Simulation summary

## O₆Pb₂TiW (C2/m, monoclinic)
r²SCAN results
density of states N(E) averaged over approximately E_F ± 0.2 eV: 0.372 states/eV per atom

## MgO₂Sc₆Zn (Fm3̄m, cubic)
PBEsol+U results
density of states N(E) averaged over approximately E_F ± 0.2 eV: 0.492 states/eV per atom

## CuMg₂O₆Rh (R3, rhombohedral)
GGA-PBEsol results
density of states N(E) averaged over approximately E_F ± 0.2 eV: 0.628 states/eV per atom

## Hf₃Pt (Pm3̄n, cubic)
DFT-LDA results
density of states N(E) averaged over approximately E_F ± 0.2 eV: 1.079 states/eV per atom